{"formula": "Pt4La3As2", "sg": "C2/m, No. 12", "xc": "r2SCAN", "CIE 1976 lightness": 73, "CIELAB a* (+ red, − green)": 2, "yellowness (b*)": 6, "CIELAB chroma C*": 6}
{"formula": "Al4Sr3Ge2", "sg": "P-62m, No. 189", "xc": "r2SCAN", "CIE 1976 lightness": 81, "CIELAB a* (+ red, − green)": -2, "yellowness (b*)": 2, "CIELAB chroma C*": 2}